Crystal  Symmetry  Case  Theory  Remark  Result
interstitial H2O (molecular or as 2 OH) in a-In-Ga-Zn-O with In:Ga:Zn = 3:2:1  -  at a site beside a void where it rests at charge 0 as two hydroxyls, with O bonded to Ga at 1.88 Å, In at 2.24 Å, and O bonded to Ga at 1.98 Å, In at 2.19 Å, In at 2.37 Å  DFT-r2SCAN  a learned potential made the glass; not checked against measurements, and a related check on crystals missed; one site in one model  energy as two hydroxyls less that as the whole molecule -0.73 eV
zinc-blende AlP  F-43m, No. 216  Zn substituting for Al (ZnAl), charge -1, no free-carrier scattering, 1e20 defects/cm³, 300 K, relaxation-time approximation  PBEsol (partly with r²SCAN force constants) + T-matrix and Boltzmann transport  the same calculation in r2SCAN missed its lab check on dopants that give free carriers; the defect's scattering is probably a little low  phonon frequency (below which 50% of the heat is carried) 2.1 THz; phonon mean free path (below which 50% of the heat is carried) 230 nm
o-HfO2  Pca21, No. 29  Ru substituting for Hf (RuHf)  r²SCAN with HSE06 band edges  not converged with the cell's size; less sure for a partly filled d or f shell; a charge may not be stable; the carriers may be the host's own; the host's gap may be too narrow  transition level above valence band (+4/+3) 0.24 eV; transition level below conduction band (+4/+3) 5.85 eV
β-Si3N4(0001) with 6.0 F and 6.0 NH per nm²  -  recoil ejection of NH from the surface, kick along the outward normal to the group NH as a whole, which has 2 N-Si bonds to the surface and whose N lies 1.32 Å below the highest atom, 1.50 nm² cell at 0 K  r²SCAN+rVV10 on r²SCAN geometries  not checked against measurements  frozen-atom removal energy (to take neutral NH far away with every atom frozen) 7.74 eV